r2SCAN+rVV10//rev-vdW-DF2 predicts that the reaction Ru(chd)(CO)3* → Ru(chd)(CO)2* + CO* on Ru(10-15) (chd: 1,3-cyclohexadiene) (remark: the same calculation in rev-vdW-DF2 missed its lab check; it probably has a faster way to split) has an activation barrier from the adsorbed reactant of 0.06 eV and an energy of the transition state relative to the gas-phase reactant of -4.67 eV.
optB88-vdW//rev-vdW-DF2 predicts that MoH(CO)3(ads) → MoH(CO)2(ads) + CO(ads) on Mo(110) (remark: the same calculation in rev-vdW-DF2 missed its lab check) has an activation barrier from the adsorbed reactant of 0.18 eV.
r2SCAN+rVV10//rev-vdW-DF2 predicts that CH3C(O)CHC(CH2)O ligand transfer from adsorbed Rh(CH3C(O)CHC(CH2)O)(acac) to the Rh(211) surface leaving adsorbed Rh(acac) (acac: acetylacetonate) (remark: the same calculation in rev-vdW-DF2 missed its lab check; the slab's lower magnetic state isn't used) has an activation barrier from the adsorbed reactant of 0.91 eV.
r2SCAN+rVV10//rev-vdW-DF2 gives the reaction MoN(CO)3* → Mo(CO)3* + N* on Mo/N-terminated β-Mo2N(001) (remark: the same calculation in rev-vdW-DF2 missed its lab check) an activation barrier from the adsorbed reactant of 0.43 eV.